Computed values

According to PBEsol with its own U and V, rhombohedral double perovskite La$_{2}$NiMnO$_{6}$ has a coupling between nearest neighbours by PBEsol with its own U and V (positive if antiferromagnetic) of -16.94 meV.